Formula; Symmetry; Case; Theory; Remark; Result
ScVPSb; P63mc, hexagonal; applied [0001]–[11-20] shear of +1.12%; PBE; -; "strain-induced change in total energy 0.683 meV per atom; τ_shear 1.042 GPa"
Au3Ge; Fm-3m, cubic; at a pressure of 15 GPa; r²SCAN; -; "DOS within ~0.2 eV of EF 0.159 states/eV per atom; mean magnitude of the group velocity on the Fermi surface 13.05 10⁵ m/s"
Hf2ZrNbO8; Pmm2, orthorhombic; -; PET-OMat-S (machine-learned potential); -; V/N 11.2 Å^3/atom
AuCuIn2O4; C2/m, monoclinic; -; PBEsol; -; heat of formation -1.11 eV per atom
1T-TiTe2; P-3m1; -1.6% biaxial strain in the (0001) plane; r²SCAN+D3(BJ); -; "DOS within ~0.2 eV of EF 0.424 states/eV per atom; mean magnitude of the group velocity on the Fermi surface 4.286 10⁵ m/s; strain-induced change in total energy 4.139 meV per atom; direction-averaged in-plane stress σip (positive for tension) -1.506 GPa"
K4CrPtF12; R-3m, rhombohedral; +1% isotropic strain within the (0001) plane; HSEsol; -; theoretical bandgap 0.00 eV
PtAuCu2Zn4; Pmmm, orthorhombic; -; PET-OMat-S (machine-learned potential); -; heat of formation -0.24 eV per atom
ordered Cd0.5Zn0.5S0.75Se0.25; P3m1, trigonal; uniaxial strain ε = +3.6% along [1-100]; HSE06@PBE; -; theoretical lowest direct bandgap 1.551 eV
Ga3AlN4; Pm; at 4 GPa; r²SCAN; -; CBM effective mass 0.23 m₀
half-Heusler LiMgAs; -; uniaxial strain ε = +0.75% along [001]; SevenNet-l3i5 (machine-learned potential); -; V/N 20.1 Å^3/atom
Fe3Co2Pd; Cmmm, orthorhombic; -; PBE; -; heat of formation 0.02 eV per atom
ordered Sc0.4Ga0.4Al0.2N; R3m, rhombohedral; -; PBEsol; -; CBM effective mass 0.35 m₀
K2NaNb3S9; P3m1, trigonal; -; PBEsol0; -; theoretical bandgap 1.85 eV
HfNbTi2O8; Cmmm, orthorhombic; -; HSE03; -; largest atomic spin magnetic moment 0.396 μ_B
GeS; -; nanosheet, under an in-plane biaxial strain of -0.5%; CHGNet 0.3.0 (machine-learned potential); without LO-TO splitting; highest-frequency Γ mode without LO–TO splitting 224 cm⁻¹
ordered Ge0.5Si0.5O2; P21, monoclinic; -; SevenNet-0 (machine-learned potential); -; heat of formation -2.23 eV per atom